DFT results

Ta$_6$S (P$\bar{1}$, no. 2) by r²SCAN+rVV10 → density 15.30 g/cm³, energy above competing phases -12 meV/atom, cohesive energy 7.92 eV/atom, states at Fermi level 0.50 per eV per atom; vs measured: Ta6S (C2/c): density 15.18 g/cm³ (X-ray density)
Mn2Pd4InSb (R-3m), (0001) surface by r2SCAN → work function 4.83 eV